r2SCAN+rVV10 gives monoclinic NH₄Li(H₂PO₄)₂ [#14] an electron m* (∥ b) of 0.51 m0 and a conduction-band effective mass normal to that direction of 0.53 m0.

r2SCAN+rVV10 gives hexagonal NaBaSb [#189] an electron effective mass in the ab plane of 0.85 m0 and an electron m* (∥ c) of 0.17 m0.

r²SCAN gives orthorhombic KLiPaS₃ [#63] an electron mass parallel to the a-axis of 4.8 m0, an electron m* (∥ c) of 7.6 m0 and an electron m* (∥ b) of 22 m0.

r2SCAN+rVV10 gives monoclinic GdRhCl₆ [#5] a m_e* at 6° from [101] of 1.2 m0, an electron m* (∥ b) of 5.0 m0 and a m_e* at 5° from [101̄] of 23 m0.

r2SCAN+rVV10 gives monoclinic C₁₈H₂₂I₂N₂O₇ [#5] a m_e* (27° from [001]) of 4.4 m0, an electron m* (∥ b) of 6.3 m0 and a m_e* along [101] of 18 m0.

r²SCAN predicts that orthorhombic Sr₂SnS₃F₂ [#62] has an electron mass parallel to the a-axis of 0.68 m0, an electron m* (∥ c) of 0.79 m0 and an electron m* (∥ b) of 1.5 m0.

r²SCAN predicts that tetragonal ordered Sn₀.₅Ge₀.₂₅Si₀.₂₅ [#122] has an electron effective mass in the ab plane of 0.033 m0 and an electron m* (∥ c) of 0.033 m0.

r2SCAN+rVV10 predicts that Rb3NdTm2Se6 [C2/m] has an electron m* (∥ b) of 0.47 m0, an electron mass parallel to the a-axis of 0.47 m0 and an electron effective mass perpendicular to the ab plane of 0.69 m0.

r2SCAN+rVV10 predicts that triclinic C₁₃H₂₂B₂N₂Zn [#2] has a m_e* (4° from [001]) of 1.8 m0, an electron effective mass at 5° from the a axis of 2.5 m0 and a conduction-band effective mass 2° off the ac-plane normal of 19 m0.

r2SCAN+rVV10 gives orthorhombic BaTm₂S₄ [#62] an electron m* (∥ b) of 0.28 m0, an electron m* (∥ c) of 0.61 m0 and an electron mass parallel to the a-axis of 0.99 m0.

r2SCAN+U gives monoclinic Cs₂NaTiF₆ [#12] an electron m* (∥ b) of 38 m0.

r2SCAN+rVV10 gives orthorhombic MnThTe₃ [#63] an electron m* (∥ c) of 0.80 m0, an electron mass parallel to the a-axis of 0.88 m0 and an electron m* (∥ b) of 1.7 m0.